Within harmonic transition-state theory on rev-vdW-DF2, the reaction H2O* → OH* + H* on Mo(110) precovered with 8.9 Cl per nm² (1.12 nm² cell) (remark: this method missed its lab check on clean surfaces' barriers; the barrier may be too high, as the path starts above the reactants' lowest state; the layer rearranges into a higher form than its reference, and a lower one may exist) is found to have a base-10 logarithm of the forward reaction rate constant in s⁻¹ at 200 °C of 0.7, a base-10 logarithm of the forward reaction rate constant in s⁻¹ at 300 °C of 2.3, a base-10 logarithm of the forward reaction rate constant in s⁻¹ at 400 °C of 3.4 and a log10(reaction probability per collision from the gas) at 300 °C, site blocking by the layer ignored of -9.8. the reaction Al(CH3)3* → Al(CH3)2* + CH3* on Al-terminated RuAl(100) precovered with 1.9 dmbd per nm² (1.61 nm² cell, dmbd: 2,3-dimethylbutadiene) was studied in harmonic transition-state theory on rev-vdW-DF2 (remark: this method missed its lab check on clean surfaces' barriers), where its base-10 logarithm of the forward reaction rate constant in s⁻¹ at 200 °C equals 1.5, its base-10 logarithm of the forward reaction rate constant in s⁻¹ at 300 °C equals 3.6, its base-10 logarithm of the forward reaction rate constant in s⁻¹ at 400 °C equals 5.1 and its log10(reaction probability per collision from the gas) at 300 °C, site blocking by the layer ignored equals -6.7. Al(C₂H₅)Cl* → Al(C₂H₅)* + Cl* on the Al-terminated NiAl(100) surface was studied in harmonic transition-state theory on RPBE//rev-vdW-DF2, where its base-10 logarithm of the forward reaction rate constant in s⁻¹ at 200 °C equals 11.8, its base-10 logarithm of the forward reaction rate constant in s⁻¹ at 300 °C equals 12.0, its base-10 logarithm of the forward reaction rate constant in s⁻¹ at 400 °C equals 12.1 and its common logarithm of the rate constant of the back reaction in s⁻¹ per site, at 300 °C and unit coverages equals 6.4. Within harmonic transition-state theory on optB88-vdW//rev-vdW-DF2, the reaction SiH4* → SiH3* + H* on Co/Si-terminated CoSi(100) precovered with 0.6 iPr-dad per nm² (1.56 nm² cell, iPr-dad: 1,4-diisopropyl-1,4-diazabutadiene) (remark: the same calculation in rev-vdW-DF2 missed its lab check on clean surfaces' barriers; an adsorbed state may be short-lived; the saddle has no imaginary mode on a rigid slab; the saddle is mainly another motion than the bond's breaking) is found to have a base-10 logarithm of the forward reaction rate constant in s⁻¹ at 200 °C of 10.9, a base-10 logarithm of the forward reaction rate constant in s⁻¹ at 300 °C of 11.1 and a base-10 logarithm of the forward reaction rate constant in s⁻¹ at 400 °C of 11.2. Within harmonic transition-state theory on optB88-vdW//rev-vdW-DF2, the reaction Ir(cod)(Cp)* → Ir(cod)* + (Cp)* on Ir(111) precovered with 5.6 CO per nm² (1.61 nm² cell, cod: 1,5-cyclooctadiene) (remark: the same calculation in rev-vdW-DF2 missed its lab check on clean surfaces' barriers; the path may rise further; only an estimate, as no saddle converged; may be too fast, as any rise to the separated fragments isn't counted) is found to have a base-10 logarithm of the forward reaction rate constant in s⁻¹ at 200 °C of 5.7, a base-10 logarithm of the forward reaction rate constant in s⁻¹ at 300 °C of 6.8 and a base-10 logarithm of the forward reaction rate constant in s⁻¹ at 400 °C of 7.5. the reaction Ru(EtCp)2* → Ru(cyclo[C(CH2CH3)CCHCHCH])(EtCp)* + H* on Ru(10-15) precovered with 1.2 (EtCp) per nm² (simulation cell of 1.69 nm² in the surface plane) was studied in harmonic transition-state theory on r2SCAN+rVV10//rev-vdW-DF2 (remark: the same calculation in rev-vdW-DF2 missed its lab check on clean surfaces' barriers; an adsorbate's ring lies on the surface, and has nearly left its metal; an adsorbed state may be short-lived; may be too fast, as any rise to the separated fragments isn't counted), where its base-10 logarithm of the forward reaction rate constant in s⁻¹ at 200 °C equals 9.2, its base-10 logarithm of the forward reaction rate constant in s⁻¹ at 300 °C equals 9.8 and its base-10 logarithm of the forward reaction rate constant in s⁻¹ at 400 °C equals 10.3. Within harmonic transition-state theory on rev-vdW-DF2, the dissociation of adsorbed NH₃ into adsorbed NH₂ and H on Si/Ti-terminated C54 TiSi₂(131) (a < b < c setting) (remark: this method missed its lab check on barriers) is found to have a base-10 logarithm of the forward reaction rate constant in s⁻¹ at 200 °C of 3.1, a base-10 logarithm of the forward reaction rate constant in s⁻¹ at 300 °C of 4.7, a base-10 logarithm of the forward reaction rate constant in s⁻¹ at 400 °C of 5.8, a common logarithm of the rate constant of the back reaction in s⁻¹ per site, at 300 °C and unit coverages of 6.0 and a log10 of the reactive sticking coefficient at 300 °C of 0.0. Within harmonic transition-state theory on r2SCAN+rVV10//rev-vdW-DF2, the elementary step Al(CH₃)₂Cl* → Al(CH₃)₂* + Cl* on Al₃Ti(110) (Al termination) with CH₃CH(CH₃)O pre-adsorbed at 3.6 per nm² (simulation cell of 1.4 nm² in the surface plane) (remark: the same calculation in rev-vdW-DF2 missed its lab check on clean surfaces' barriers; the layer rearranges into a higher form than its reference, and a lower one may exist; an adsorbed state may be short-lived; the saddle has no imaginary mode on a rigid slab; may be too fast, as any rise to the separated fragments isn't counted) is found to have a base-10 logarithm of the forward reaction rate constant in s⁻¹ at 200 °C of 6.2, a base-10 logarithm of the forward reaction rate constant in s⁻¹ at 300 °C of 7.2 and a base-10 logarithm of the forward reaction rate constant in s⁻¹ at 400 °C of 7.9. the reaction Rh(hfac)(CO)2* + O* → Rh(CO)2* + CF3C(O)2CHC(CF3)O* on Rh(211) precovered with 5.6 O per nm² (1.78 nm² cell, hfac: hexafluoroacetylacetonate) was studied in harmonic transition-state theory on optB88-vdW//rev-vdW-DF2 (remark: the same calculation in rev-vdW-DF2 missed its lab check on clean surfaces' barriers; the layer rearranges into a higher form than its reference, and a lower one may exist; the barrier may be too low, as DFT didn't follow the whole path; DFT didn't follow the whole path; may be too fast, as any rise to the separated fragments isn't counted), where its log10 of the forward rate coefficient in s⁻¹ per surface site at 200 °C, for unit coverages of the reactants equals 0.5, its log10 of the forward rate coefficient in s⁻¹ per surface site at 300 °C, for unit coverages of the reactants equals 2.5 and its log10 of the forward rate coefficient in s⁻¹ per surface site at 400 °C, for unit coverages of the reactants equals 4.0. Within harmonic transition-state theory on r2SCAN+rVV10//rev-vdW-DF2, the reaction AlH2(N(CH3)2)* → AlH2* + N(CH3)2* on Al-terminated Ni2Al3(10-11) (remark: the same calculation in rev-vdW-DF2 missed its lab check on barriers; only an estimate, as no saddle converged) is found to have a base-10 logarithm of the forward reaction rate constant in s⁻¹ at 200 °C of 6.2, a base-10 logarithm of the forward reaction rate constant in s⁻¹ at 300 °C of 7.4, a base-10 logarithm of the forward reaction rate constant in s⁻¹ at 400 °C of 8.2, a common logarithm of the rate constant of the back reaction in s⁻¹ per site, at 300 °C and unit coverages of 7.7 and a log10 of the reactive sticking coefficient at 300 °C of 0.0. the reaction SiHI2* → SiI2* + H* on Si-terminated HfSi(210) (axes b < c < a) was studied in harmonic transition-state theory on optB88-vdW//rev-vdW-DF2 (remark: the same calculation in rev-vdW-DF2 missed its lab check on barriers; an adsorbate has partly split), where its base-10 logarithm of the forward reaction rate constant in s⁻¹ at 200 °C equals 8.3, its base-10 logarithm of the forward reaction rate constant in s⁻¹ at 300 °C equals 9.3 and its base-10 logarithm of the forward reaction rate constant in s⁻¹ at 400 °C equals 9.9. Within harmonic transition-state theory on r2SCAN+rVV10//rev-vdW-DF2, the surface reaction SiICH₂CHCH₂_ads → CH₂CHCH₂_ads + SiI_ads at the Co/Si-terminated (110) surface of CoSi₂ (remark: the same calculation in rev-vdW-DF2 missed its lab check on barriers; the surface itself rearranges) is found to have a base-10 logarithm of the forward reaction rate constant in s⁻¹ at 200 °C of 3.7, a base-10 logarithm of the forward reaction rate constant in s⁻¹ at 300 °C of 5.4 and a base-10 logarithm of the forward reaction rate constant in s⁻¹ at 400 °C of 6.5.